DFT results

r2SCAN+SOC gives Ag3 In2 Zn1 in P4/mmm, #123 (fixed Mg3ZnIn2 cell) a density of electronic states g(E) within roughly 0.2 eV on either side of the Fermi level of 0.334 states/eV per atom.

r2SCAN+SOC gives Cu1 Pd1 V2 in P4/mmm, #123 a density of electronic states g(E) within roughly 0.2 eV on either side of the Fermi level of 1.005 states/eV per atom and an average Fermi velocity of 3.257 10⁵ m/s.